DFT results

When N_i in tetragonal ZrO2 is calculated with r2SCAN (remark: this charge state isn't settled), the nearest-neighbour N–O distance, charge state +5 is 1.38 Å.